Simulation summary

formula, case, method, remark, ΔE_FS vs. DB⁰ + HF(g) [eV]
"threefold-coordinated C adatom atop a second-layer C, bonded to three Si and carrying a dangling bond, near the SiO2/4H-SiC interface on the polar faces", "0.5 Å into the amorphous SiO2 from interface 1, the Si face, (0001), of 4H-SiC against SiO2, total charge 0, reaction: C• + HF → C-F + H", HISS, "one path at one site in one model; the released atom ends up bonded, not free; an end point may not be fully relaxed; not checked against measurements", -0.74